## tetragonal Mg1 Sc2 Ti1 [P4/mmm, no. 123], (101) facet, Ti-terminated, with Sc beneath
DFT-r2SCAN results
work function: 3.45 eV

## ScB9N [R-3m], dilute Si solute
DFT-r2SCAN results
remark: it replaces Sc
solution energy referenced to the solute chemical potential at saturation: 1.94 eV
solute misfit volume: 0.6 Å³ per solute atom

## trigonal Ba3 Nb2 O9 Sr1 [P-3m1, no. 164]
DFT-r2SCAN results
computed minimum vertical gap between the valence and conduction bands: 3.51 eV

## orthorhombic BiCrO3, (001) facet, terminated by 2 O, with O beneath
r2SCAN+U results
O surface-atom displacement along the outward normal, referenced to the slab center: -0.27 Å

## monoclinic O4 W1 Zn1 [P2/c, no. 13], point defect Sm_Zn
DFT-HSE06 results
remark: further charges may be stable; 4f levels left out
(+/0) donor level above the valence band: 4.01 eV
(+/0) donor level below the conduction band: 0.38 eV

## triclinic In2 S2 Se2 Zn1 [P1, no. 1], point defect Vac_Zn
r2SCAN+rVV10 with HSE06 band edges results
remark: further charges may be stable
zero-phonon line for electron capture in charge state -1: 0.88 eV
lattice relaxation energy for electron capture by the -1 charge state: 0.37 eV
average phonon energy for electron capture in charge state -1: 21 meV
S (Huang–Rhys, lower bound) for e⁻ capture at q = -1: 17.5
classical electron capture barrier for charge state -1: 0.18 eV
peak emission energy E_em for electron capture at charge -1 (if radiative): 0.52 eV

## monoclinic Ag2 Se3 Si1 [P21/c, no. 14], point defect H_i
DD-RSH-CAM results
(+/-) transition level above the valence band: 1.25 eV
(+/-) transition level below the conduction band: 0.92 eV

## monoclinic Mn6 N1 [C2/m, no. 12], (131) facet, terminated by 3 Mn, with N beneath
DFT-r2SCAN results
specific surface energy: 1.36 J m⁻²

## Ca2ScWO6 [P21/c], (001) surface, ending in Ca2O2 over 2 O, from the bulk band edges
r2SCAN+U results
CBM depth below vacuum: 1.45 eV

## wurtzite ZnSe, point defect Co_Zn
r2SCAN with HSE06 band edges results
emission FWHM at 300 K for hole capture in charge state -1: 0.24 eV

## wurtzite ZnO [P63mc], V on Zn's site
r2SCAN with HSE06 band edges results
remark: further charges may be stable
zero-phonon line for electron capture in charge state +3: 1.51 eV
lattice relaxation energy for electron capture by the +3 charge state: 0.87 eV
average phonon energy for electron capture in charge state +3: 68 meV
S (Huang–Rhys, lower bound) for e⁻ capture at q = +3: 12.8
classical electron capture barrier for charge state +3: 0.12 eV
peak emission energy E_em for electron capture at charge +3 (if radiative): 0.64 eV

## NASICON NaSn2(PO4)3 [R-3c, no. 167], point defect H_i, under the most favorable growth conditions for the defect
r2SCAN with HSE06 band edges results
formation energy (E_F = E_g/2): 0.95 eV

## tetragonal La1 Ru1 Si3 [I4mm, no. 107], (001) facet, La-terminated, with Si beneath and, on the other side, Ru-terminated, with 2 Si beneath
DFT-r2SCAN results
average surface energy of the two slab faces: 1.71 J m⁻²
mean tensile surface stress τ (in-plane average): 1.8 N/m

## wurtz-stannite Ag2CdSiS4, point defect Vac_S, 2a position with (x, y, z) = (0, 0.39, 0.87)
r2SCAN with HSE06 band edges results
(2+/0) transition level above the valence band: 0.52 eV
(2+/0) transition level below the conduction band: 1.68 eV
(0/-) acceptor level above the valence band: 1.82 eV
(0/-) acceptor level below the conduction band: 0.38 eV
(-/2-) double acceptor level above the valence band: 2.12 eV
(-/2-) double acceptor level below the conduction band: 0.08 eV

## GdTa7O19 [P-6c2]
DFT-r2SCAN results
mean atomic volume: 12.4 Å^3/atom

## tetragonal ordered Mg0.5Zn0.5Te [P-4m2, no. 115], point defect Zn_Te
r2SCAN+rVV10 with HSE06 band edges results
zero-phonon line for electron capture in charge state +1: 1.31 eV
lattice relaxation energy for electron capture by the +1 charge state: 0.47 eV
average phonon energy for electron capture in charge state +1: 17 meV
S (Huang–Rhys, lower bound) for e⁻ capture at q = +1: 27.4
classical electron capture barrier for charge state +1: 0.38 eV
peak emission energy E_em for electron capture at charge +1 (if radiative): 0.84 eV